Li4MnPdO6 in C2 by r2SCAN + spin-orbit coupling -> magnetocrystalline anisotropy K 0.039 MJ/m³, magnetic anisotropy ΔE 0.025 meV per magnetic atom, magnetic polarization J (spin only) 0.34 T